Computed values

## monoclinic MoTaY2CSi2 (Cm, No. 8)
PET-OMat-S (machine-learned potential) results
shear modulus (Hill average): 70.27 GPa
Young's modulus (Hill average): 180.0 GPa
Poisson's ratio (Hill average): 0.281
longitudinal speed of sound in a polycrystal: 5.797 km/s
transverse speed of sound in a polycrystal: 3.200 km/s
elastic Debye temperature: 404.5 K

## hexagonal InAuNb (P63/mmc, No. 194)
r2SCAN results
elastic constant C33: 232.0 GPa
elastic constant C44: 56.75 GPa
Poisson's ratio (Hill average): 0.366
longitudinal speed of sound in a polycrystal: 4.196 km/s
transverse speed of sound in a polycrystal: 1.927 km/s
elastic Debye temperature: 243.3 K

## MnGeO4 (C2/m)
rVV10 results
remark: without LO-TO splitting
highest zone-center phonon: 598 cm⁻¹

## triclinic C10HgMn2O10 (P-1, No. 2)
LDA results
remark: doubtful: it includes the strain energy of another functional's geometry
formation energy: -0.8 eV per atom

## trigonal Zn2CdTe3 (P3m1, No. 156)
PBEsol results
remark: without LO-TO splitting
highest zone-center phonon: 186 cm⁻¹

## tetragonal PbTe2 (I4/mcm, No. 140)
PBEsol results
bulk modulus: 45 GPa

## Nb2SiC (P63/mmc), -1% biaxial strain in the (0001) plane
OFR2 results
volume: 14 Å³ per atom

## AuZn5 (Cmmm)
PET-MAD-S 1.6 (machine-learned potential) results
formation energy: -0.1 eV per atom

## hexagonal In3AuPt2La3 (P-62m, No. 189)
SevenNet-l3i5 (machine-learned potential) results
formation energy: -0.9 eV per atom

## rhombohedral MoLi2NaF6 (R-3, No. 148)
r²SCAN+rVV10 results
calculated band gap: 3.0 eV

## monoclinic C4H12CuN2O6 (C2/c, No. 15)
HSE06+D3(BJ) results
largest spin moment on one atom: 0.751 μB

## tetragonal ordered In0.5Ga0.5As0.5Sb0.5 (P4/mmm, No. 123)
HSE06 results
density of states within about 0.2 eV of the Fermi level: 0.449 states/eV per atom
mean Fermi velocity: 9.625 10⁵ m/s

## rhombohedral Al3BAs4 (R3m, No. 160)
r2SCAN results
electron effective mass: 0.12 electron masses

## tetragonal SnZn2Co4Fe (P4/mmm, No. 123)
PBEsol results
bulk modulus: 189 GPa

## orthorhombic Pd7Pt (Cmmm, No. 65), ε_[001] = +3%, uniaxial
GFN1-xTB (tight binding) results
volume: 16 Å³ per atom

## rhombohedral Ni2TiSi3 (R3m, No. 160)
PET-OMat-S (machine-learned potential) results
lowest optical phonon at the zone centre (negative if imaginary): 127.6 cm⁻¹